| Crystal | System | Method | Remark | Result |
|---|---|---|---|---|
| surface reaction Mo(N(CH3)2)4(a) → Mo(CH3NCH2)(N(CH3)2)3(a) + H(a) on Mo(321) with a preadsorbed CO density of 6.6 nm⁻² | 1.67 nm² cell | harmonic transition-state theory on rev-vdW-DF2 | this method missed its lab check on clean surfaces' barriers; may be too fast, as any rise to the separated fragments isn't counted | log10 of the reactive sticking probability at 300 °C, assuming no blocking by the layer 0.0 |
| SiH3N(CH3)2* dissociation into SiH2N(CH3)2* and H* on Si-terminated NbSi2(10-12) with 5.2 preadsorbed I atoms per nm² | 1.53 nm² cell | harmonic transition-state theory on RPBE//rev-vdW-DF2 | the surface itself rearranges; the layer rearranges into a higher form than its reference, and a lower one may exist; any barrier to entering the layer is left out; no saddle, as the path falls straight to the products; may be too fast, as any rise to the separated fragments isn't counted | log10 of the reactive sticking probability at 300 °C, assuming no blocking by the layer -14.8 |
| the reaction Ir(acac)(CO)2* → Ir(CH3C(O)CC(CH3)O)(CO)2* + H* on Ir(111) precovered with 15.5 Zn per nm² | 1.61 nm² cell, acac: acetylacetonate | harmonic transition-state theory on RPBE//rev-vdW-DF2 | may be too fast, as any rise to the separated fragments isn't counted | log₁₀ of the surface reaction probability per collision from the gas phase at 300 °C -41.0 |
| NH3* → NH2* + H* on Ru(0001) precovered with 9.8 CO/nm² | 1.02 nm² cell | harmonic transition-state theory on optB88-vdW//rev-vdW-DF2 | the same calculation in rev-vdW-DF2 missed its lab check on clean surfaces' barriers; any barrier to entering the layer is left out | log10 of the reactive sticking probability at 300 °C, assuming no blocking by the layer -2.9 |